Simulation summary

Crystal	Space group	System	Functional	Density of states N(E) averaged over approximately E$_{F}$ ± 0.2 eV [states/eV per atom]
orthorhombic Mg$_{2}$Be$_{2}$S$_{3}$Te	Pmmm, #47	-	HSE06	0.068
rhombohedral In$_{3}$Te$_{4}$	R-3m, #166	+3% axial strain in the [0001] direction	optB86b-vdW	0.206